First-principles data

Task: estimate the LAK on r2SCAN geometries result for a Ga atom (bonded to 4 O; 3.30 Å from the defect) at an O vacancy holding two H (charge +2; as one H on metal and a hydroxyl; the missing O was bonded to 1 In, 1 Ga and 2 Zn; nearest metals Ga at 1.8 Å, In at 2.1 Å, Zn at 2.4 Å, Zn at 2.5 Å and In at 3.5 Å) in InGaZnO4 (amorphous, quench rate = 270 K/ps) (remark: such values missed their lab check; a learned potential made the glass; the sign means little, as η is near 1).
Answer: gallium-71 quadrupolar coupling C_Q -6.7 MHz

Task: estimate the DFT-r2SCAN result for a Ga atom (bonded to 5 O; 2.39 Å from the defect) at an O vacancy (charge +2; the missing O was bonded to 3 Ga; nearest metals Ga at 2.1 Å, Ga at 2.4 Å, Ga at 3.0 Å, Ga at 3.2 Å and Ga at 3.5 Å) in a-Ga2O3 (remark: such values missed their lab check; a learned potential made the glass; the structure isn't a minimum in HSE06; includes a lasting rearrangement of the glass).
Answer: gallium-71 quadrupolar coupling C_Q 20.6 MHz and EFG tensor asymmetry 0.17

Q: What does LAK on r2SCAN geometries give for a Ga atom (bonded to 4 O at 1.80 to 1.89 Å) in amorphous In-Ga-Zn oxide (In:Ga:Zn = 2:1:1) (defect-free, quenched sample 4) (remark: such values missed their lab check; a learned potential made the glass)?
A: The gallium-71 quadrupolar coupling C_Q is -19.1 MHz.

Q: What does HSE06 on r2SCAN geometries give for a Ga atom (bonded to 5 O; to 4 O without the defect; 3.60 Å from the defect) at interstitial H (charge +1; as a hydroxyl; nearest metals Ga at 2.4 Å, In at 2.6 Å, In at 2.7 Å, In at 3.0 Å and Ga at 3.3 Å) in amorphous In-Ga-Zn-O (In:Ga:Zn = 2:2:1) (remark: such values missed their lab check; a learned potential made the glass; includes a lasting rearrangement of the glass; the sign means little, as η is near 1)?
A: The gallium-71 quadrupolar coupling C_Q is -23.8 MHz.

Q: What does DFT-r2SCAN give for a Ga atom (bonded to 4 O; 3.75 Å from the defect) at an O vacancy holding one H (charge +1; as H on metal; the missing O was bonded to 2 In, 1 Ga and 1 Zn; nearest metals Ga at 1.7 Å, In at 2.1 Å, In at 2.6 Å, Zn at 2.6 Å and Ga at 3.7 Å) in amorphous In-Ga-Zn oxide (In:Ga:Zn = 1:3:2) (remark: such values missed their lab check; a learned potential made the glass)?
A: The gallium-71 quadrupolar coupling C_Q is -16.8 MHz and the EFG tensor asymmetry is 0.54.

Task: estimate the DFT-r2SCAN result for a Ga atom (neighbours O at 1.84, 1.88 and 1.93 Å; H at 1.56 Å; nearest metal Zn at 3.02 Å; 1.56 Å from the defect) at an O vacancy holding one H (charge -1; as H on metal; the missing O was bonded to 2 Ga and 2 Zn; nearest metals Ga at 1.8 Å, Ga at 2.2 Å, Zn at 2.4 Å, Zn at 2.6 Å and Zn at 2.9 Å) in amorphous In-Ga-Zn-O (In:Ga:Zn = 1:3:6) (remark: such values missed their lab check; a learned potential made the glass; metals trap two of the electrons, and in HSE06 such forms are almost never as stable as charge +1; the sign means little, as η is near 1).
Answer: gallium-71 quadrupolar coupling C_Q -17.9 MHz and EFG tensor asymmetry 0.94

Q: What does DFT-r2SCAN give for a Ga atom (bonded to 5 O; to 4 O without the defect; 3.53 Å from the defect) at an O vacancy holding one H (charge +1; as H on metal; the missing O was bonded to 3 In and 1 Ga; nearest metals In at 2.0 Å, In at 2.2 Å, In at 2.3 Å, Ga at 2.9 Å and In at 3.7 Å) in amorphous In-Ga oxide (In:Ga = 3:1) (remark: such values missed their lab check; a learned potential made the glass)?
A: The gallium-71 quadrupolar coupling C_Q is -31.3 MHz and the EFG tensor asymmetry is 0.35.

Task: estimate the DFT-r2SCAN result for a Ga atom (with a share of the trapped electrons; neighbours O at 1.86, 1.90 and 1.99 Å; nearest metal In at 2.55 Å; 1.61 Å from the defect) at an O vacancy (charge 0; the missing O was bonded to 1 In and 2 Ga; nearest metals Ga at 1.6 Å, In at 2.2 Å, Ga at 3.1 Å, Ga at 3.7 Å and In at 3.8 Å) in amorphous In-Ga mixed oxide with a molar In-to-Ga ratio of 1:1 (remark: such values missed their lab check; a learned potential made the glass).
Answer: gallium-71 quadrupolar coupling C_Q -23.9 MHz and EFG tensor asymmetry 0.56

Q: What does HSE06 on r2SCAN geometries give for a Ga atom (bonded to 4 O; 3.31 Å from the defect) at an O vacancy (charge 0; the missing O was bonded to 1 In, 1 Ga and 1 Zn; nearest metals Ga at 1.4 Å, Zn at 1.5 Å, In at 2.8 Å, Ga at 3.3 Å and Zn at 3.5 Å) in amorphous In-Ga-Zn-O (In:Ga:Zn = 1:1:4) (remark: such values missed their lab check; a learned potential made the glass)?
A: The gallium-71 quadrupolar coupling C_Q is -21.6 MHz.

Task: estimate the LAK on r2SCAN geometries result for a Ga atom (bonded to 4 O; 2.99 Å from the defect) at an O vacancy holding one H (charge +1; as H on metal; the missing O was bonded to 1 In, 2 Ga and 1 Zn; nearest metals Zn at 1.9 Å, In at 2.0 Å, Ga at 2.4 Å, Ga at 2.9 Å and Ga at 3.2 Å) in amorphous In-Ga-Zn-O (In:Ga:Zn = 1:2:1) (remark: such values missed their lab check; a learned potential made the glass; includes a lasting rearrangement of the glass).
Answer: gallium-71 quadrupolar coupling C_Q 13.0 MHz

Task: estimate the DFT-r2SCAN result for a Ga atom (bonded to 4 O; to 5 O without the defect; 3.01 Å from the defect) at interstitial H (charge -1; as H on metal; nearest metals In at 1.8 Å, In at 2.1 Å, Zn at 2.2 Å, Zn at 2.8 Å and Ga at 3.0 Å) in amorphous In-Ga-Zn oxide (In:Ga:Zn = 4:1:1) (remark: such values missed their lab check; a learned potential made the glass; the structure isn't a minimum in HSE06; usually not the lowest form at this charge).
Answer: gallium-71 quadrupolar coupling C_Q 24.2 MHz and EFG tensor asymmetry 0.68

Task: estimate the HSE06 on r2SCAN geometries result for a Ga atom (bonded to 4 O; 3.75 Å from the defect) at interstitial H (charge -1; as a hydroxyl; nearest metals Zn at 2.4 Å, Zn at 2.5 Å, Zn at 2.6 Å, In at 2.8 Å and Zn at 3.1 Å) in amorphous In-Ga-Zn oxide (In:Ga:Zn = 1:1:2) (remark: such values missed their lab check; a learned potential made the glass; it may ionize in a larger cell; metals trap two of the electrons, and in HSE06 such forms are almost never as stable as charge +1).
Answer: gallium-71 quadrupolar coupling C_Q -18.1 MHz

Task: estimate the r2SCAN with semicore states result for a Ga atom (bonded to 5 O at 1.85 to 2.09 Å) in amorphous Ga-Zn mixed oxide with a molar Ga-to-Zn ratio of 5:1 (defect-free, melt-quenched sample 2) (remark: such values missed their lab check; a learned potential made the glass).
Answer: gallium-71 quadrupolar coupling C_Q -25.5 MHz

Task: estimate the DFT-r2SCAN result for a Ga atom (bonded to 4 O; to 5 O without the defect; 2.26 Å from the defect) at an O vacancy (charge 0; the missing O was bonded to 4 Ga; nearest metals Ga at 1.8 Å, Ga at 2.1 Å, Ga at 2.3 Å, Ga at 2.3 Å and Ga at 3.2 Å) in amorphous In-Ga mixed oxide with a molar In-to-Ga ratio of 1:2 (remark: such values missed their lab check; a learned potential made the glass).
Answer: gallium-71 quadrupolar coupling C_Q 17.9 MHz and EFG tensor asymmetry 0.50